Computed values

| Compound | Symmetry | Case | Theory | Result |
|---|---|---|---|---|
| Pt2Ni3 | - | (100) film, about 8 Å thick ({211} on the underlying cubic axes), with Pd for the outermost Pt | GGA-PBE | average distance from each atom to its closest neighbor 2.545 Å; thickness t measured between outermost atomic centres 6.509 Å; shortest interatomic distance between a substituted site and the remainder of the film 2.568 Å |
| monoclinic PdSeS(001) surface | P2₁/c, monoclinic | 8.7 Å slab | GGA-PBEsol | average distance from each atom to its closest neighbor 2.267 Å; slab thickness between the outermost nuclei 7.738 Å; shortest interatomic distance d_min 2.044 Å |
| tetragonal Ni₂TlSe₂(101) surface | I4/mmm, tetragonal | 11.0 Å slab | GGA-PBEsol | average distance from each atom to its closest neighbor 2.418 Å; slab thickness between the outermost nuclei 10.35 Å; shortest interatomic distance d_min 2.213 Å |
| orthorhombic SrCuO₂(001) surface | - | 8.0 Å slab | GGA-PBE | average distance from each atom to its closest neighbor 2.038 Å; slab thickness between the outermost nuclei 6.123 Å; shortest interatomic distance d_min 1.877 Å |